Q: What does DFT (r2SCAN) give for 121Sb Mössbauer spectroscopy of hexagonal Mg14CrSb (P-6m2)?
A: The antimony isomer shift referenced to InSb is -0.95 mm/s, the Sb quadrupole interaction eQV_zz is -2.19 mm/s, the Vzz(Sb) is 4.99 ×10²¹ V/m² and the EFG asymmetry (Sb) is 0.11.

Q: What does DFT (r2SCAN) give for the 121Sb Mössbauer spectrum of SrMoSbO6 (P-31c)?
A: The antimony isomer shift referenced to InSb is 6.99 mm/s, the Sb quadrupole interaction eQV_zz is -1.03 mm/s, the Vzz(Sb) is 2.34 ×10²¹ V/m² and the EFG asymmetry (Sb) is 0.08.